Simulation summary

When the aqueous cleavage of the Si-C bond of Si(OH)3-CH3 (a cluster model of a low-k organosilicate) by HF2⁻ (1 further explicit water, etchant at 1 mol/L, associative path) is calculated with ωB97M-V/SMD//B3LYP-D4 (remark: this method missed its lab check; the change with temperature is unreliable; B3LYP-D4 and ωB97M-V disagree, so the saddle may be misplaced; with so few waters the barrier may be far off), the activation free energy at 80 °C (largest rise from the reactants or any earlier minimum) is 157.0 kJ/mol and the log10 of the per-bond transition state theory rate in s⁻¹ at 80 °C in 1 M etchant is -10.4.
We ran PW6B95-D3(BJ)//ωB97X-D3(BJ) on the gas-phase ligand-exchange reaction HfHCl3 + SiH4 → HfH2Cl2 + SiH3Cl (remark: not checked against measurements; the saddle lies below the separated products) and found that its enthalpy of the singlet transition state relative to the separated reactants at 298 K is 91.1 kJ/mol.
When Cl migration by the interstitial mechanism in Hf (P63/mmc) (at the highest saddle for diffusion within the (001) plane, Cl next to 6 Hf, host Hf displaced off the lattice sites) is calculated with r2SCAN meta-GGA, the minimum Cl-Hf distance is 2.33 Å, the Cl–vacancy distance (vacancy on the nearest ideal Hf site) is 1.58 Å and the Cl hop length is 1.54 Å.
When the reaction CH3OH* → CH3* + OH* on Rh(211) precovered with 1.7 (MeCp) per nm² (1.78 nm² cell) is calculated with optB88-vdW//rev-vdW-DF2 (remark: the same calculation in rev-vdW-DF2 missed its lab check on clean surfaces' barriers; the layer has a lower arrangement that the search missed; a lower path, on which other bonds change too, may exist), the activation barrier relative to the adsorbed reactant is 1.58 eV, the Ea,rev (from separately adsorbed products) is 2.50 eV and the TS energy vs. gas-phase reactant is 0.71 eV.